Simulation summary

formula  system  method  remark  result
N_O defect in melt-quenched amorphous InGaZnO4 (quench rate: 270 K/ps)  O site originally coordinated by Ga (1.88 Å), two In (2.08 and 2.36 Å) and Zn (2.28 Å)  HSE06  a learned potential made the glass; not checked against measurements, and a related check on crystals missed; the RPA puts such levels lower in energy; one site in one model; includes a lasting rearrangement of the glass  transition level below conduction band (+1/-1) 1.19 eV
O adsorbed on free-standing single-layer h-BN  -  r2SCAN+rVV10 with spin–orbit coupling  the conduction band edge is a weakly bound state; such values missed their lab check  transition level below conduction band (+1/0) 7.01 eV; transition level below conduction band (0/-1) 2.63 eV; transition level below conduction band (-1/-2) -0.55 eV
one Cl atom replacing one O atom in a-Ga2O3  site-averaged  DD-PBE0  a learned potential made the glass; not checked against measurements  transition level below conduction band (+1/-1) 0.58 eV
one N atom replacing one O atom in a-In2O3  at an O position whose bonds to In were 2.12, 2.15, 2.17 and 2.47 Å long before the defect was created  DD-PBE0  a learned potential made the glass; not checked against measurements, and a related check on crystals missed; a single hole may be bound too weakly; one site in one model; includes a lasting rearrangement of the glass  transition level below conduction band (+1/0) 0.12 eV; transition level above valence band (+1/0) 2.54 eV
F on O's site in amorphous In-Ga oxide (In:Ga = 1:5)  at an O site originally bonded to Ga at 1.83 Å, Ga at 1.85 Å, In at 2.13 Å  DD-PBE0  a learned potential made the glass; not checked against measurements; one site in one model; the ion has left its site, so it's more like an interstitial near a neutral vacancy  transition level below conduction band (+1/-1) 0.20 eV
interstitial hydrogen in amorphous gallium zinc oxide (Ga:Zn = 2:1)  168-atom supercell, sample 5  r²SCAN  a learned potential made the glass; not checked against measurements; the RPA puts such levels lower in energy  transition level below conduction band (+1/-1, between each charge's most stable site, counting only the hydride at -1) 0.04 eV; transition level below conduction band (+1/-1, between each charge's most stable site) 0.04 eV
interstitial hydrogen in amorphous indium gallium oxide (In:Ga = 1:1)  180-atom supercell, sample 5  HSE06  a learned potential made the glass; not checked against measurements; the RPA puts such levels lower in energy  transition level below conduction band (+1/-1, between each charge's most stable site, counting only the hydride at -1) -0.99 eV; transition level below conduction band (+1/-1, between each charge's most stable site) -0.66 eV
an interstitial O2 molecule in amorphous Ga-Zn oxide (Ga:Zn = 5:1)  at a site beside a void where it rests at charge 0 as a triplet O2 molecule, with O bonded to Zn at 2.46 Å, and O bonded to no metal  r²SCAN  a learned potential made the glass; not checked against measurements, and a related check on crystals missed; one site in one model  transition level below conduction band (0/-2) 0.83 eV; transition level below conduction band (0/-1) 0.91 eV; transition level below conduction band (-1/-2) 0.76 eV
self-trapped holes (a peroxide at charge +2) in amorphous In-Ga-Zn oxide (In:Ga:Zn = 1:3:2)  on atoms within a few Å of an O site at the top of the valence band, originally bonded to Zn at 1.93 Å, Zn at 2.07 Å, In at 2.09 Å, Zn at 2.14 Å  HSE06  a learned potential made the glass; not checked against measurements, and a related check on crystals missed; a single hole may be bound too weakly; one site in one model  transition level below conduction band (+2/+1) 1.85 eV; transition level below conduction band (+1/0) 2.56 eV; transition level above valence band (+2/+1) 1.09 eV; transition level above valence band (+1/0) 0.38 eV
V_O in amorphous Ga-Zn-O (Ga:Zn = 1:5 at. ratio)  150-atom supercell, sample 1  HSE06  a learned potential made the glass; not checked against measurements; the RPA puts such levels lower in energy; corrected for the glass's own relaxation  transition level below conduction band (+2/0, between each charge's most stable site) -0.08 eV
(O2)_i in a-InGaO (In:Ga = 2:1)  site next to a void, relaxing at q = 0 to triplet O2 with no O–metal bonds  DD-PBE0  a learned potential made the glass; not checked against measurements, and a related check on crystals missed; one site in one model; includes a lasting rearrangement of the glass  transition level below conduction band (0/-2) 0.51 eV; transition level below conduction band (-1/-2) 0.60 eV
Cl occupying the oxygen site in amorphous 1:2:1 In-Ga-Zn oxide  O site originally coordinated by Zn (1.99 Å), two In (2.16 and 2.23 Å) and Ga (2.18 Å)  HSE06  a learned potential made the glass; not checked against measurements; one site in one model; includes a lasting rearrangement of the glass  transition level below conduction band (+1/-1) -0.07 eV
interstitial O in amorphous In-Zn oxide (In:Zn = 1:2)  at a site where it rests at charge 0 as a peroxide ion, with O bonded to Zn at 2.00 Å, Zn at 2.07 Å, In at 2.24 Å, and O bonded to In at 2.19 Å, In at 2.51 Å  r²SCAN  a learned potential made the glass; not checked against measurements, and a related check on crystals missed; a single hole may be bound too weakly; one site in one model; a lower form of another sort isn't counted  transition level below conduction band (0/-1) 0.02 eV; transition level above valence band (0/-1) 1.01 eV
V_O defect in amorphous In-Ga-Zn oxide, In/Ga/Zn = 2/3/1  174-atom supercell, sample 8  HISS  a learned potential made the glass; not checked against measurements; corrected for the glass's own relaxation  transition level below conduction band (+2/0, between each charge's most stable site) 0.09 eV
H_i in a-In-Ga-Zn-O (In:Ga:Zn = 3:2:1)  174-atom supercell, sample 7  r²SCAN  a learned potential made the glass; not checked against measurements; the RPA puts such levels lower in energy  transition level below conduction band (+1/-1, between each charge's most stable site, counting only the hydride at -1) -1.28 eV; transition level below conduction band (+1/-1, between each charge's most stable site) -0.88 eV
O_i in a-In-Ga-Zn-O (In:Ga:Zn = 4:1:1)  O_a–O_b peroxo species when q = 0, r(O_a–In) = 2.21, 2.24 Å, r(O_b–In) = 2.16, 2.19, 2.36 Å  DD-PBE0  a learned potential made the glass; not checked against measurements, and a related check on crystals missed; one site in one model  transition level below conduction band (0/-2) 0.98 eV; transition level above valence band (0/-2) 1.99 eV